r2SCAN+D3(BJ) predicts that a two-dimensional (2D) nanosheet of β-GaS (space group P6_3/mmc, no. 194) (2-layer stack) has a CBM depth below vacuum of 3.9 eV.
HSE06@PBE predicts that the (001) surface plane of low cristobalite (SiO2) (film thickness 5.3 Å) has a CBM depth below vacuum of 4.1 eV. In the lab, SiO2 (phase not stated) shows an electron affinity of 0.9 eV.
r2SCAN+rVV10 gives a two-dimensional (2D) nanosheet of AgP2SbSe6 (space group C2, no. 5) (number of layers: 1) a CBM depth below vacuum of 4.0 eV.
PBE gives the (0001) surface plane of beta-Si3N4 (film thickness 7.3 Å) a CBM depth below vacuum of 3.8 eV. In experiments on Si3N4 (amorphous), the electron affinity is 2.1 eV.
r²SCAN predicts that the (11-20) surface plane of MgO2 (space group R-3m, no. 166) (film thickness 7.9 Å) has a CBM depth below vacuum of 1.9 eV.
HSE06 predicts that the (11-20) surface plane of GaAlNP (space group P3m1, no. 156) (film thickness 7.0 Å) has a CBM depth below vacuum of 3.8 eV.
HSE06 gives the (11-20) surface plane of TiSiC2 (space group R3m, no. 160) (film thickness 6.3 Å) a CBM depth below vacuum of 3.1 eV.
r2SCAN+D4 predicts that a two-dimensional (2D) nanosheet of brucite MgH2O2 (number of layers: 1) has a CBM depth below vacuum of 0.8 eV.